DFT results

Compound; Symmetry; lab value; Method; net magnetization [μB/atom]
Ti₆ZnSb (titanium zinc antimonide); Pm3̄, no. 200; -; r2SCAN; 0.00
NiCO3; Pnma; -; r2SCAN+U; 0.00
FePt4ZnGa2; P4/mmm; -; r2SCAN; 0.00
Cs3AuF7; P4/mbm; -; r2SCAN; 0.09
bismuth chromite (BiCrO₃); C2/c, no. 15; saturation moment per atom 0.01 μB (in a saturating field, approximate weak net moment of antiferromagnet, below 120 K); r2SCAN+U; 0.00
ordered La₃In₀.₈Ga₀.₂; P4/mmm, no. 123; -; r2SCAN; 0.18
Cs₂CuMnCl₆ (cesium copper manganese chloride); P4/nmm, no. 129; -; r2SCAN+U+rVV10; 0.40
Ag₃NpBr₆Cl₂; C2/m, no. 12; -; r2SCAN+rVV10; 0.22
Pu₂N₂F; C2/m, no. 12; -; r2SCAN; 1.80
Co2Pd9Au; P4/mmm; -; r2SCAN; 0.60
CsMn2GeCl8; P-3; -; r2SCAN+U+rVV10; 0.75
GdRhBr₆ (gadolinium rhodium bromide); C2, no. 5; -; r2SCAN+rVV10; 0.88
Gd2AuGe; Amm2; -; r2SCAN; 3.67
intermetallic V₅Ni₂Rh₅; C2/m, no. 12; -; r2SCAN; 0.00
NiRh₃Ge (nickel rhodium germanide); Cmcm, no. 63; -; r2SCAN; 0.00
intermetallic VNi₃Pd₂; Cmmm, no. 65; -; r2SCAN; 0.01